Simulation summary

## Sc2Te3(001) (Fddd) on top of MgF2(101) (P42/mnm)
r²SCAN+rVV10 results
ideal work of separation (W_sep): 0.55 J/m^2
shortest nearest-neighbour distance across the interface: 2.13 Å
interface dipole potential: 0.56 eV

## ZnSiAs2(110) (I-42d) on top of AlInP2(100) (P-4m2) [zincblende (110)], coincidence cell 2
r²SCAN+rVV10 results
ideal work of adhesion: 1.94 J/m^2
smallest atom-to-atom distance between the two slabs: 2.29 Å
interface dipole energy: 0.07 eV